DFT results

r2SCAN+rVV10 predicts that H2O adsorbed on a full inhibitor layer of benzotriazole (bound by benzotriazole + OH* → C6H4N3* + H2O; 4.2 per nm²) on amorphous HfO₂ with 6.7 OH per 100 Å² of surface (1.19 nm² supercell) (remark: one patch of a glass that a learned potential made) has a change in the cell's dipole moment on adsorption (positive if its positive end points outward) of 0.03 e Å, a shift in the adsorption energy due to zero-point vibrations of 0.10 eV and an adsorption entropy ΔS_ads at 250 °C and 1 bar, harmonic approximation of -155 J/(mol K).